DFT results

formula, case, theory, remark, result
N on O's site near the interface of amorphous Al2O3 on amorphous InGa3Zn2O8, "1.1 Å into the amorphous InGa3Zn2O8 from interface 1, at a site bonded to 2 Ga + 1 In", r2SCAN, one site in one model; the glass itself may hold the carrier; includes a wider rearrangement of the stack; not converged with the cell's size; the same calculation in HSE06 missed its lab check, Fermi level above the amorphous InGa3Zn2O8 VBM at which charge states +3 and +2 have equal formation energy 1.09 eV; Fermi level above the amorphous InGa3Zn2O8 VBM at which charge states +2 and -1 have equal formation energy 1.17 eV
an O vacancy with 2 N in place of 2 O beside it near the interface of amorphous HfO2 on amorphous InGa3Zn2O8, 0.7 Å into the amorphous InGa3Zn2O8 from interface 1, HISS, one site in one model; a metastable level in HSE06; the glass itself may hold the carrier; involves a charge at which two N have bonded as N2 or its anion; the defect moves or rebonds away from this site; includes a wider rearrangement of the stack; the same calculation in HSE06 missed its lab check, Fermi level above the amorphous InGa3Zn2O8 VBM at which charge states +5 and +4 have equal formation energy 3.56 eV; Fermi level above the amorphous InGa3Zn2O8 VBM at which charge states +4 and +3 have equal formation energy 3.62 eV